DFT results

1. aqueous H2SO5 oxidation of the Si-C bond in a Si(OH)2F-CH3 cluster representing low-k SiCOH, microsolvated with 3 more H2O, 1 mol/L etchant, pre-formed etchant complex, alternative route, oxidation in several steps: ωB97M-V/C-PCM//B3LYP-D4 (remark: this method missed its lab check; probably too high, as this functional overestimates saddles with a long O-O bond) maximum Gibbs energy rise from the reactants or any minimum to a later transition state at 25 °C 153.8 kJ/mol
2. hydrogen-covered In0.5Ga0.5P(001)-(2×2) surface, reaction Zn(C2H5)2(g) + H* → ZnC2H5* + C2H6(g) (exchange with a surface group; the molecule's C atom bonds to the surface group's H atom, and the rest of the molecule stays on the surface) at a surface P atom, all dimers bearing one H, surface cell of 1.28 nm²: RPBE//r2SCAN+rVV10 (remark: not checked against measurements; one random arrangement of the alloy) E_a (from the adsorbed state) 0.66 eV, energy of the transition state with respect to the infinitely separated reactants 1.05 eV, reverse activation barrier E_a,r with respect to the adsorbed products 1.60 eV, overall barrier height including desorption, max(E_j − E_i) over all states i and later states j 1.05 eV
3. planar-constrained hexagonal h-AlN with 16.7% of the cations replaced by Zn and 16.7% by Ti, wz (0001) in-plane lattice, ε_∥ = -1%, 1 SQS, Al32Zn8Ti8N48: DFT-PBEsol (remark: not checked against measurements) energy above the wurtzite film 364.7 meV per formula unit
4. decomposition of SiH3CH3* to SiH2CH3* + H* over silicon-terminated tetragonal WSi2(112) with preadsorbed chlorine (8.0 atoms/nm²), surface cell area 1.24 nm²: rev-vdW-DF2 (remark: not checked against measurements; the surface itself rearranges; the layer rearranges into a lower form than its reference; the layer rearranges into a higher form than its reference, and a lower one may exist; the layer has a lower arrangement that the search missed; may include a further rebuilding of the surface) reaction energy with each species adsorbed separately 0.19 eV
5. carbon (C) in #227, Bi on a lattice site, charge state q = 0, spin S = 1/2: HSE06 (partly with r2SCAN force constants) + T-matrix and Boltzmann transport (remark: the same calculation in r2SCAN missed its lab check; leaves out scattering by the defect's spin or reorientation; rough, as it's largely extrapolated to long waves; from a small supercell, whose images affect the defect strongly) 300 K lattice thermal conductivity at a defect density of 1E21 cm-3 68.4 W m-1 K-1
6. wurtzite aluminium nitride in #186, substitutional Co impurity at the Al site, charge -1, spin 3/2, about C3v symmetry, nucleus: Co with 4 N at 2.02 to 2.03 Å, part of the defect and with the most spin: hybrid DFT (HSE06) (remark: transition-metal guests' couplings missed their lab check; the orbital term is left out, and may be large) principal component of A(⁵⁹Co) with the smallest absolute value -112 MHz, cobalt-59 hyperfine coupling tensor eigenvalue with the second-largest absolute value -112 MHz, ⁵⁹Co principal hyperfine coupling constant of largest magnitude -124 MHz, ⁵⁹Co isotropic HFC constant (core-electron contribution) -217 MHz
7. amorphous MgSiO3, one Ar atom, at one cell's bottleneck, in a ring of 5 Mg, 2 Si and 7 O atoms, centred 1.27 Å from the nearest atom of the undisturbed glass, closest contact Ar to O 2.48 Å: PBE0-D3(BJ) on r2SCAN+rVV10 geometries (remark: not checked against measurements; a learned potential made the glass; bonds of the glass change) E_TS − E_gas for permeation (TS: highest point of the easiest path through the glass, gas: free-gas reference state) 2.70 eV, E_TS − E_min for diffusion (TS: highest point of the easiest path through the glass, min: lowest-energy site) 2.71 eV
8. rutile tin(IV) oxide, substitutional Tc impurity at the Sn site, net spin moment: 1 μB for charge +2, 2 μB for charge +1: hybrid DFT (HSE06) (remark: such energies were too low in their lab check) photon energy of vertical emission on electron capture at charge +2, if radiative 1.23 eV, vertical optical ionization energy, electron to the conduction band, initial charge state +1 2.79 eV, vertical emission energy for radiative capture of a hole by the defect in charge state +1 0.08 eV, vertical valence-band-to-defect transition energy, initial charge +2 1.63 eV
9. Al(CH3)2 adsorbed on Al/Sc-terminated Al3Sc(111) precovered with 8.6 Br per nm², 1.16 nm² cell: rev-vdW-DF2 (remark: this method missed its lab check on clean surfaces; the layer rearranges into a higher form than its reference, and a lower one may exist; an adsorbed state may be short-lived) formation energy referenced to solid Al and gas-phase CH4 and H2 0.64 eV
10. As2Se3 in non-crystalline form, one H2O molecule, at the top of the barrier in one periodic cell's bottleneck, closest contact 2.32 Å between H of the gas and Se of the glass, opening centred 1.99 Å from the nearest atom of the undisturbed structure: r2SCAN+rVV10 (remark: a learned potential made the glass; one of the path's saddles is unconfirmed, so the barrier may be too low; a lower path may be missing) 7th highest harmonic eigenfrequency of the guest with the glass immobilised 220 1/cm, 8th highest harmonic eigenfrequency of the guest with the glass immobilised 160 1/cm
11. amorphous CaMgSi2O6, one H2O molecule, at one cell's bottleneck, centred 1.93 Å from the nearest atom of the undisturbed glass, closest contact H to O 1.53 Å: transition-state theory on r2SCAN+rVV10 (remark: not checked against measurements; a learned potential made the glass; bonds of the glass change; may hold only below about 10^-7 Pa; for the intact gas, which may also react with the glass; a lower path may be missing; uncertain by an order of magnitude or more; a real film may be far more permeable) log10 of that cell's dilute-gas permeability in mol/(m s Pa) at 25 °C -20.7
12. product complex of the gas-phase ligand exchange Ta((CH3)3CN)(N(CH3)2)3 + SiH2Cl2 → Ta((CH3)3CN)(N(CH3)2)2Cl + SiH2ClN(CH3)2, total electron spin 0: PW6B95-D3(BJ)//ωB97X-D3(BJ) (remark: not checked against measurements) H − H(separated reactants) at 298 K -139.6 kJ/mol
13. M-phase (P21/c) Hf0.5Zr0.5O2 (001) film with 6 layers of metal ions and vacuum on both sides, Hf and Zr in alternate planes, 2×1 cell, bare, doped with 1 La for Hf and 1 interstitial H per 53 Å² cell, dopants in the second cation layer at the face with the lower vacuum level before doping: r2SCAN+rVV10 (remark: not checked against measurements; includes a move of the H to the surface) mean doping-induced bond-vector change in cation layer 1 from the face with the higher pre-doping vacuum level 0.01 Å, mean doping-induced bond-vector change in cation layer 2 from the face with the higher pre-doping vacuum level 0.01 Å, mean doping-induced bond-vector change in cation layer 3 from the face with the higher pre-doping vacuum level 0.03 Å, mean doping-induced bond-vector change in cation layer 4 from the face with the higher pre-doping vacuum level 0.10 Å, mean doping-induced bond-vector change in cation layer 5 from the face with the higher pre-doping vacuum level 0.36 Å, mean doping-induced bond-vector change in cation layer 6 from the face with the higher pre-doping vacuum level 0.31 Å
14. monoclinic hafnium(IV) oxide, substitutional F impurity at the O site complexed with a substitutional Sc impurity at the Hf site, charge 0, on the O site with 3 Hf at 2.04 to 2.14 Å, atom: Sc with 6 O at 2.05 to 2.31 Å and 1 F at 2.19 Å, part of the defect: HSE06 ΔSCF on r2SCAN geometries (remark: such values missed their lab check, which had only other elements) Sc 2p core-level shift with respect to Sc_Hf in the -1 charge state 0.54 eV
15. β-Si3N4(0001) (NH2: 6.0/nm², NH: 6.0/nm²), reaction N-Zr(NH2)(NMe2)2* + NH3 → N-Zr(NH2)2(NMe2)* + HNMe2 (co-reactant's ligand exchange; following N-H* + Zr(NMe2)4 → N-Zr(NMe2)3* + HNMe2 and then N-Zr(NMe2)3* + NH3 → N-Zr(NH2)(NMe2)2* + HNMe2; the grafted Zr is bonded to one NH and one NH2 of the surface), 1.50 nm² supercell: HSE06-D3(BJ)//r2SCAN+rVV10 (remark: r2SCAN+rVV10 missed its lab check on barriers) E_a (from the adsorbed state) 0.86 eV, energy of the transition state with respect to the infinitely separated reactants 0.27 eV, reverse activation barrier E_a,r with respect to the adsorbed products 0.76 eV, overall barrier height including desorption, max(E_j − E_i) over all states i and later states j 0.92 eV
16. In-Ga-Zn oxide (amorphous, 5:1:6 metal atomic ratio), O atom (bonded to 1 In, 1 Ga and 2 Zn; to 1 In and 3 Zn without the defect; 3.46 Å from the defect) at an O vacancy holding one H (charge -1; as H on metal; the missing O was bonded to 4 Zn; nearest metals Zn at 1.8 Å, Zn at 1.9 Å, Zn at 2.1 Å, Zn at 2.1 Å and Ga at 3.5 Å): LAK on r2SCAN geometries (remark: such values missed their lab check; a learned potential made the glass; it may ionize in a larger cell; metals trap two of the electrons, and in HSE06 such forms are almost never as stable as charge +1; the sign means little, as η is near 1) ¹⁷O NMR quadrupolar coupling parameter C_Q 2.13 MHz
17. W(110) + 7.1 I/nm² (adsorbed on the bare surface), reaction 1/2 I2(g) → I(surface), 0.85 nm² surface cell: rev-vdW-DF2//r2SCAN+rVV10 (remark: r2SCAN+rVV10 missed its lab check) avg. reaction energy, zero to current coverage -2.10 eV, mean ΔE_rxn from 4.7 nm⁻² up to this coverage -1.35 eV
18. (111) face of silicon in which each topmost atom carries one OH, Cl atom (in Cl2MoO2; bonded to Mo; one of 2 alike) of reacted MoO2Cl2 (split into Cl2MoO (on O) and O (on Si)), areal coverage of 0.87 per square nanometer: r2SCAN ΔSCF on r2SCAN+rVV10 geometries (remark: not checked against measurements; an idealized termination; other products may be lower) Cl 2p3/2 XPS chemical shift referenced to the Cl atom bonded to Mo in the free MoO2Cl2 molecule -4.34 eV, Cl 2p3/2 binding-energy shift excluding final-state relaxation, relative to Cl bound to Mo in gaseous MoO2Cl2 -2.84 eV, Cl 2p3/2 BE shift due to final-state effects, referenced to Cl bound to Mo in MoO2Cl2 vapor -1.50 eV
19. Ge(001)-(2×1), bare except at the reaction site, reaction GaCH3* → Ga* + CH3* (decomposition of an adsorbed fragment; the group's CH3 moves to a surface Ge atom that is three or more bonds from its site) bridging neighbouring atoms of two dimers in one row (Ge and Ge), 2.56 nm² surface cell: transition-state theory on HSE06-D3(BJ)//r2SCAN+rVV10 (remark: r2SCAN+rVV10 missed its lab check on barriers) log k (base 10, s⁻¹), 300 °C 5.6, log k (base 10, s⁻¹), 400 °C 6.6, log k (base 10, s⁻¹), 500 °C 7.4
20. O3* → O2* + O* on Ir(111) precovered with 2.9 PF3/nm², surface cell area 1.03 nm²: RPBE//rev-vdW-DF2 (remark: no saddle, as the path falls straight to the products; the top lies below the separated reactants or products) energy of the highest point on the proposed reaction path with respect to the isolated adsorbed products 2.00 eV, highest energy on the proposed pathway, relative to the vapour-phase reactant -1.60 eV
21. aqueous [Ce(C2H3O2)2(H2O)6]²⁺, bicapped square antiprismatic, singlet, ligand bound by 4 carboxyl O; ligand, in any protonation state: acetate: B3LYP-D4/C-PCM with no outer waters O-H bond distance (most positive H) 0.972 Å, zero-point energy correction 646.7 kJ/mol, coordination number of the Ce center 10.0
22. Hf(NH3)Br2* → Hf(NH2)Br2* + H* on Hf/N-terminated HfN(100): r2SCAN+rVV10//rev-vdW-DF2 (remark: the same calculation in rev-vdW-DF2 missed its lab check; the barrier may be too low, as DFT didn't follow the whole path) activation energy (E_a) relative to the adsorbed reactant state 0.65 eV
23. adsorbate-free amorphous InGaZnO4, band of the rock of CH3 bonded to Ga (mixed with the rock of CH3 bonded to Al; 2 modes per cell) at the reacting site before the step AlMe2* → AlMe* + Me* (earlier: AlMe3 monomer dissociates at its bond to Me), cell area 1.2 nm²: DFT-PBEsol (remark: not checked against measurements; one small patch, and a learned potential made the glass) infrared band strength per cell for out-of-plane polarisation 2.1 km/mol
24. hydroxylated m-ZrO2(-111) surface with 4.5 nm⁻² of bridging OH, reaction O-H* + Zr(OtBu)4 → O-Zr(OtBu)3* + tBuOH (first ligand exchange), 1.33 nm² supercell: rev-vdW-DF2//r2SCAN+rVV10 (remark: r2SCAN+rVV10 missed its lab check on barriers) E_a (from the adsorbed state) 0.76 eV, energy of the transition state with respect to the infinitely separated reactants -1.42 eV, reverse activation barrier E_a,r with respect to the adsorbed products -0.01 eV